Simulation summary

Q: What does PET-OMat-S (machine-learned potential) give for CaLuS$_2$ in R$\bar{3}$m?
A: The volume is 21.0 Å³/atom.

Task: estimate the hybrid DFT (HSE06) result for Ag$_2$BiGaSe$_4$ in I$\bar{4}$ (at the lattice parameters of Ag$_2$InGaSe$_4$) (remark: without LO-TO splitting).
Answer: top optical phonon 251 cm-1

Task: estimate the MACE-MPA-0 (machine-learned potential) result for NbPtCu$_4$ in F$\bar{4}$3m ((110)-plane biaxial strain: -1.6%).
Answer: lowest optical phonon at the zone centre (negative if imaginary) 89.02 cm⁻¹

Task: estimate the DFT (PBEsol) result for CrPt$_2$Pd in P4/mmm.
Answer: calculated band gap 0.00 eV

Task: estimate the rSCAN result for Li$_5$NBr$_2$ in Immm ([010]–[100] shear strain: +3.38%).
Answer: energy relative to the unstrained cell 1.511 meV/atom and shear stress 0.835 GPa

Task: estimate the DFT (PBEsol) result for Sc$_4$HfTiIn$_6$ in I4/mmm ((001) in-plane biaxial strain of +2.25%, no out-of-plane cell relaxation).
Answer: spin polarisation near the Fermi level 13.95 %, largest spin moment on one atom 0.351 μB, energy relative to the unstrained cell 11.60 meV/atom and mean in-plane stress, positive in tension 3.756 GPa

Q: What does hybrid DFT (HSE06) give for Ge4TeSeS4 in P1, triclinic (remark: doubtful: it relaxed to a cell whose proportions differ from the given one's by over 8%)?
A: The transverse speed of sound in a polycrystal is 1.303 km/s and the elastic Debye temperature is 131.2 K.

Task: estimate the DFT (PBEsol) result for CsAcS$_2$ in P6$_3$/mmc.
Answer: mean electron mass 0.56 m_e